Computed values

| Compound | Space group | Case | Functional | Remark | Result |
|---|---|---|---|---|---|
| SnMoNb6 | Pm-3 | V_Nb^{0} defect, supercell of 32 atoms | HSE | - | N(E) within ~0.4 eV of EF 0.648 states/eV per atom |
| Al4CuTi | I4/mmm | Fe_Cu defect, site fraction 1/4 | v2-sregTM | - | N(E) within ~0.4 eV of EF 0.759 states/eV per atom; spin polarization near the Fermi level 0.16 %; net magnetic moment of the simulation cell (spin only) 1.244 μ_B; highest spin moment of any atom 1.489 μ_B |
| AlGa2CuSr | I-4m2 | Cd_Ga defect, site fraction 1/10 | vdW-DF3-opt2 | - | N(E) within ~0.4 eV of EF 0.378 states/eV per atom |
| Ni2Pt4GeSi2 | Pm | - | v2-sregTM | - | N(E) within ~0.4 eV of EF 0.278 states/eV per atom |
| Ru2BiLaO6 | Imm2 | V_O^{0} defect (site 3 of 3), supercell of 30 atoms | r²SCAN+D3(BJ) | - | N(E) within ~0.4 eV of EF 0.333 states/eV per atom; spin polarization near the Fermi level -71.17 %; net magnetic moment of the simulation cell (spin only) 5.998 μ_B; highest spin moment of any atom 0.909 μ_B |
| γ-Nb4N3 | I4/mmm | Co substituting for Nb (4-fold site), 12.5% Co | GGA-PBEsol | - | N(E) within ~0.4 eV of EF 0.487 states/eV per atom; spin polarization near the Fermi level -7.16 %; net magnetic moment of the simulation cell (spin only) 1.519 μ_B; highest spin moment of any atom 1.270 μ_B |
| Zn4Ti7HfN4 | Aem2 | two widely spaced dopants | OFR2 | - | N(E) within ~0.4 eV of EF 0.505 states/eV per atom |
| Ni3Sn-type InTi3 | - | - | HSE | - | N(E) within ~0.4 eV of EF 0.671 states/eV per atom |
| Nb2Cr2C3Si | P3m1 | - | HSE | - | N(E) within ~0.4 eV of EF 0.258 states/eV per atom; spin polarization near the Fermi level 15.90 %; highest spin moment of any atom 2.578 μ_B |
| Cr8C7P | C2 | - | mBEEF | - | N(E) within ~0.4 eV of EF 0.570 states/eV per atom |
| SnAg2Ca | Pmmn | - | r²SCAN | doubtful: it relaxed to a cell whose proportions differ from the given one's by over 8% | N(E) within ~0.4 eV of EF 0.258 states/eV per atom |
| Ag16Ca6N | Im-3m | Zr_Ca defect, site fraction 1/12 | GGA-PBEsol | - | N(E) within ~0.4 eV of EF 0.416 states/eV per atom |
| MgRu2Al3 | P4/mmm | - | HSE | doubtful | N(E) within ~0.4 eV of EF 0.167 states/eV per atom |
| Zn5Pd6Mg | Cmmm | V_Zn^{0} defect (site 3 of 3), supercell of 36 atoms | HSE | - | N(E) within ~0.4 eV of EF 0.189 states/eV per atom |
| Ga9Au2Cu10Mg3Ca6 | C222 | closely spaced dopants | HSE12s | - | N(E) within ~0.4 eV of EF 0.379 states/eV per atom |
| Al2IrRu3Ta2 | P4mm | - | GGA-PBEsol | - | N(E) within ~0.4 eV of EF 0.534 states/eV per atom |